[r2SCAN] Ba₄Sr₈Mg₃In (space group I4mm, no. 107): density of states within about 0.4 eV of the Fermi energy = 1.052 states/eV per atom
[PBEsol] TiVInC (space group P6₃mc, no. 186): density of states within about 0.4 eV of the Fermi energy = 0.555 states/eV per atom